First-principles data

Within r2SCAN, the warwickite MgGaO4B (210) surface (top layer 4 O, then B) is found to have a filled surface states above valence top of 0.28 eV, an empty surface states below conduction bottom of 0.16 eV and a tensile surface stress averaged over directions of 1.9 N/m.